4H-SiC in P63mc, H on C's site, site 2a at 0 0 0.19 / r2SCAN with HSE06 band edges (remark: further charges may be stable) / E(3+/+) - E_VBM: 0.90 eV / E_CBM - E(3+/+): 2.24 eV / E(+/0) - E_VBM: 2.03 eV / donor ionization energy (+/0): 1.11 eV / acceptor ionization energy (0/-): 2.74 eV / E_CBM - E(0/-): 0.40 eV